Calculated properties

Task: estimate the ωB97M-V//ωB97X-D3(BJ) result for the gas-phase dissociative ionization e⁻ + EtPO3H2 → CH3CHP(O)(OH)2⁺ (rearranged) + H + 2 e⁻ (parent molecule: ethylphosphonic acid) (remark: not checked against measurements).
Answer: 0 K thermochemical threshold energy 10.51 eV

Q: What does ωB97M-V//ωB97X-D3(BJ) give for the gas-phase ion-pair formation e⁻ + GaCl(AsH3) → GaCl⁻ + AsH3⁺ + e⁻ (remark: not checked against measurements)?
A: The 0 K thermochemical threshold energy is 9.65 eV.

Task: estimate the CCSD(T)//ωB97X-D3(BJ) result for dissociative electron ionisation of an isolated SiHFCl$_2$ molecule into SiHFCl⁺, atomic chlorine and 2 outgoing electrons (remark: not checked against measurements).
Answer: 0 K thermochemical threshold energy 12.89 eV

Q: What does B2GP-PLYP-D3(BJ)//ωB97X-D3(BJ) give for the gas-phase dissociative electron attachment e⁻ + RuFCl2 → RuCl2 + F⁻ (remark: not checked against measurements; an electronic state is unsure)?
A: The 0 K thermochemical threshold energy is -0.12 eV.

Task: estimate the r²SCAN-D4//ωB97X-D3(BJ) result for the gas-phase dissociative ionization e⁻ + Rh(NMe2)2 → Rh(NMe2)⁺ + NMe2 + 2 e⁻ (remark: not checked against measurements; a ground state's spin is unsure).
Answer: 0 K thermochemical threshold energy 9.45 eV

Task: estimate the PBE0-D3(BJ)//ωB97X-D3(BJ) result for the gas-phase dissociative ionization e⁻ + Me2CO → CH3CO⁺ + CH3 + 2 e⁻ (parent molecule: acetone).
Answer: 0 K thermochemical threshold energy 10.57 eV

Q: What does ωB97M-V//ωB97X-D3(BJ) give for the gas-phase dissociative electron attachment e⁻ + AlMe(NHtBu) → Al(NHtBu) + CH3⁻ (remark: not checked against measurements)?
A: The 0 K thermochemical threshold energy is 1.49 eV.

Task: estimate the PBE0-D3(BJ)//ωB97X-D3(BJ) result for the gas-phase dissociative electron attachment e⁻ + AlCl2(NHtBu) → AlCl(NHtBu) + Cl⁻ (remark: not checked against measurements).
Answer: 0 K thermochemical threshold energy 1.40 eV

Q: What does r²SCAN-D4//ωB97X-D3(BJ) give for the Co(CO)$_3$⁺ + SiCl$_3$ + 2e⁻ channel in electron ionization of gas-phase Co(SiCl$_3$)(CO)$_3$ (remark: not checked against measurements; the double hybrid and the other functionals disagree)?
A: The 0 K thermochemical threshold energy is 10.23 eV.

Q: What does PBE0-D3(BJ)//ωB97X-D3(BJ) give for the gas-phase ion-pair formation e⁻ + WF6(PMe3) → WF6⁻ + PMe3⁺ + e⁻ (remark: not checked against measurements)?
A: The 0 K thermochemical threshold energy is 5.29 eV.

Task: estimate the CCSD(T)//ωB97X-D3(BJ) result for the gas-phase dissociative ionization e⁻ + EtCOOH → CH3CH2CO2⁺ (rearranged) + H + 2 e⁻ (parent molecule: propionic acid).
Answer: 0 K thermochemical threshold energy 11.62 eV

Task: estimate the B2GP-PLYP-D3(BJ)//ωB97X-D3(BJ) result for the gas-phase dissociative ionization e⁻ + GaMe2(SiCl3) → GaMe(SiCl3) + CH3⁺ + 2 e⁻ (remark: not checked against measurements).
Answer: 0 K thermochemical threshold energy 12.89 eV

Q: What does B2GP-PLYP-D3(BJ)//ωB97X-D3(BJ) give for dissociative electron ionisation of an isolated SnH$_2$Br$_2$ molecule into SnH$_2$Br⁺, atomic bromine and 2 outgoing electrons (remark: not checked against measurements)?
A: The 0 K thermochemical threshold energy is 11.00 eV.

Q: What does B2GP-PLYP-D3(BJ)//ωB97X-D3(BJ) give for the gas-phase ion-pair formation e⁻ + SiF2(NHMe) → SiF2⁻ + NHMe⁺ (rearranged) + e⁻ (remark: not checked against measurements)?
A: The 0 K thermochemical threshold energy is 8.01 eV.

Task: estimate the B2GP-PLYP-D3(BJ)//ωB97X-D3(BJ) result for the gas-phase ion-pair formation e⁻ + IrCp(C2H4)(CO) → IrCp(C2H4)⁻ + CO⁺ + e⁻ (remark: not checked against measurements).
Answer: 0 K thermochemical threshold energy 15.99 eV

Q: What does B2GP-PLYP-D3(BJ)//ωB97X-D3(BJ) give for the gas-phase ion-pair formation e⁻ + Co(CO)2(NO)(NH3) → Co(CO)2(NO)⁻ + NH3⁺ + e⁻ (remark: not checked against measurements)?
A: The 0 K thermochemical threshold energy is 9.42 eV.

Q: What does r²SCAN-D4//ωB97X-D3(BJ) give for the gas-phase ion-pair formation e⁻ + NiCp(allyl) → Ni(allyl)⁺ + Cp⁻ + e⁻ (remark: not checked against measurements)?
A: The 0 K thermochemical threshold energy is 9.13 eV.

Q: What does r²SCAN-D4//ωB97X-D3(BJ) give for the gas-phase ion-pair formation e⁻ + Si(NMe2)2(OH) → Si(NMe2)(OH)⁺ + NMe2⁻ + e⁻ (remark: not checked against measurements)?
A: The 0 K thermochemical threshold energy is 9.49 eV.

Q: What does PBE0-D3(BJ)//ωB97X-D3(BJ) give for the gas-phase dissociative electron attachment e⁻ + ZnMe(NiPr2) → ZnMe + NiPr2⁻ (remark: not checked against measurements)?
A: The 0 K thermochemical threshold energy is 2.32 eV.

Task: estimate the r²SCAN-D4//ωB97X-D3(BJ) result for the gas-phase dissociative ionization e⁻ + GaMeI → GaI + CH3⁺ + 2 e⁻ (remark: not checked against measurements).
Answer: 0 K thermochemical threshold energy 11.11 eV

Q: What does PBE0-D3(BJ)//ωB97X-D3(BJ) give for IrH⁻ formation by electron attachment to gas-phase IrHF with loss of a neutral fluorine atom (remark: not checked against measurements; a ground state's spin is unsure)?
A: The 0 K thermochemical threshold energy is 2.65 eV.

Q: What does r²SCAN-D4//ωB97X-D3(BJ) give for the gas-phase dissociative ionization e⁻ + InMe(OiPr) → In(OiPr)⁺ + CH3 + 2 e⁻ (remark: not checked against measurements)?
A: The 0 K thermochemical threshold energy is 8.76 eV.

Q: What does PBE0-D3(BJ)//ωB97X-D3(BJ) give for the SeCl⁺ + SiH$_3$ + 2e⁻ channel in electron ionization of gas-phase Se(SiH$_3$)Cl (remark: not checked against measurements)?
A: The 0 K thermochemical threshold energy is 12.21 eV.

Q: What does ωB97M-V//ωB97X-D3(BJ) give for the gas-phase dissociative electron attachment e⁻ + SiH3Me → SiH2Me + H⁻ (remark: not checked against measurements)?
A: The 0 K thermochemical threshold energy is 3.20 eV.

Q: What does PBE0-D3(BJ)//ωB97X-D3(BJ) give for the gas-phase ion-pair formation e⁻ + WO2Br2 → WOBr2⁺ + O⁻ + e⁻ (remark: not checked against measurements)?
A: The 0 K thermochemical threshold energy is 13.99 eV.

Task: estimate the ωB97M-V//ωB97X-D3(BJ) result for the gas-phase ion-pair formation e⁻ + Rh(C5Me5)(CO)2 → Rh(CO)2⁻ + C5Me5⁺ + e⁻ (remark: not checked against measurements; far from the other functionals).
Answer: 0 K thermochemical threshold energy 8.69 eV

Task: estimate the r²SCAN-D4//ωB97X-D3(BJ) result for SiCl$_2$⁻ formation through loss of neutral C$_2$H$_4$ in DEA to gaseous SiCl$_2$(C$_2$H$_4$) (remark: not checked against measurements).
Answer: 0 K thermochemical threshold energy -0.17 eV

Q: What does r²SCAN-D4//ωB97X-D3(BJ) give for the gas-phase ion-pair formation e⁻ + Te(iPr)2 → Te(iPr)⁻ + iPr⁺ + e⁻ (remark: not checked against measurements)?
A: The 0 K thermochemical threshold energy is 7.53 eV.

Q: What does CCSD(T)//ωB97X-D3(BJ) give for the gas-phase dissociative electron attachment e⁻ + AlCl2(NMe2) → AlCl(NMe2) + Cl⁻ (remark: not checked against measurements)?
A: The 0 K thermochemical threshold energy is 1.58 eV.

Q: What does PBE0-D3(BJ)//ωB97X-D3(BJ) give for the reaction TiF$_4$(C$_2$H$_4$)(g) + e⁻ → TiF$_3$(C$_2$H$_4$)(g) + F⁻(g) (remark: not checked against measurements)?
A: The 0 K thermochemical threshold energy is 1.83 eV.

Q: What does PBE0-D3(BJ)//ωB97X-D3(BJ) give for the gas-phase dissociative electron attachment e⁻ + Ru(O2CH)2 → Ru(O2CH) + O2CH⁻ (remark: not checked against measurements)?
A: The 0 K thermochemical threshold energy is 1.05 eV.

Q: What does r²SCAN-D4//ωB97X-D3(BJ) give for the gas-phase dissociative ionization e⁻ + HfF(NMe2) → Hf(NMe2) + F⁺ + 2 e⁻ (remark: not checked against measurements)?
A: The 0 K thermochemical threshold energy is 24.26 eV.